Q: What does PET-OMAD-S (machine-learned potential) give for Y2GeSiO7 [C2/m] (-1% uniaxial strain along [100])?
A: The energy relative to the unstrained cell is 0.436 meV/atom and the uniaxial stress, positive in tension is -1.045 GPa.

Task: estimate the PET-OMAD-S+D3(BJ) (machine-learned potential) result for CsBa2AsBr2 [P-6m2] (+0.75% biaxial strain in the (0001) plane).
Answer: energy relative to the unstrained cell 0.721 meV/atom and mean in-plane stress, positive in tension 0.401 GPa

Q: What does GGA-PBEsol give for CuAu-I ordered Ga0.5In0.5As [P-4m2] (-0.5% biaxial strain in the (001) plane)?
A: The energy relative to the unstrained cell is 0.370 meV/atom and the mean in-plane stress, positive in tension is -0.449 GPa.

Task: estimate the PET-OMAD-S (machine-learned potential) result for Ti8Si5Ge3 [P2/m] (+2% uniaxial strain along [001]) (remark: doubtful).
Answer: energy relative to the unstrained cell 3.369 meV/atom and uniaxial stress, positive in tension 3.727 GPa

Task: estimate the GGA-PBE result for NaNbS2 [P63/mmc] (-2.25% biaxial strain in the (0001) plane, other dimensions held).
Answer: energy relative to the unstrained cell 13.61 meV/atom and mean in-plane stress, positive in tension -5.332 GPa

Q: What does PET-MAD-S 1.6 (machine-learned potential) give for Co2InSb [P21] (-1.5% uniaxial strain along [001])?
A: The energy relative to the unstrained cell is 1.177 meV/atom and the uniaxial stress, positive in tension is -1.651 GPa.

Task: estimate the GGA-PBEsol result for T1-phase NaNbO3 [Cmcm] (-3% biaxial strain in the (001) plane).
Answer: energy relative to the unstrained cell 19.85 meV/atom and mean in-plane stress, positive in tension -9.096 GPa

Task: estimate the PET-OMat-S (machine-learned potential) result for GaAlN2 [Pmn21] (+2.4% uniaxial strain along [100]).
Answer: energy relative to the unstrained cell 5.761 meV/atom and uniaxial stress, positive in tension 6.796 GPa